[r2SCAN-L] Ge₂PdYZn (I4̄m2), neutral antisite Ge on the Pd sublattice, supercell of 25 atoms: near-Fermi-level density of states (DOS, window half-width ≈ 0.4 eV) = 0.336 states/eV per atom
[HSE12s] B2 PdAl (Pm-3m), W substituting for Pd, 1 in 16: near-Fermi-level density of states (DOS, window half-width ≈ 0.4 eV) = 0.283 states/eV per atom
[DFT-LDA] As₁₃Br₂La₂₆Te₁₁ (P1), pair in the far arrangement: near-Fermi-level density of states (DOS, window half-width ≈ 0.4 eV) = 0.487 states/eV per atom
[BEEF-vdW] AlCHf₃N (P3̄m1), neutral Hf vacancy defect (next to 6 C), supercell of 48 atoms: near-Fermi-level density of states (DOS, window half-width ≈ 0.4 eV) = 0.374 states/eV per atom
[MS-PBEl] RuSn2 (I4/mcm): near-Fermi-level density of states (DOS, window half-width ≈ 0.4 eV) = 0.656 states/eV per atom
[GGA-PBEsol] HfRh2Ga (P4/mmm): near-Fermi-level density of states (DOS, window half-width ≈ 0.4 eV) = 0.474 states/eV per atom
[MS0] BiCs₂F₆ (P3̄m1), neutral F self-interstitial, supercell of 27 atoms (remark: doubtful: the average over energy may be far from the value at the Fermi level itself, and can even change the other way): near-Fermi-level density of states (DOS, window half-width ≈ 0.4 eV) = 0.179 states/eV per atom
[vdW-DF2] Co₄NbPt (F4̄3m), neutral Pt vacancy defect, supercell of 24 atoms: near-Fermi-level density of states (DOS, window half-width ≈ 0.4 eV) = 1.446 states/eV per atom, spin polarisation near the Fermi level = -51.43 %, total magnetic moment per cell = 16.54 Bohr magnetons, largest single-site spin moment (m_max) = 1.172 Bohr magnetons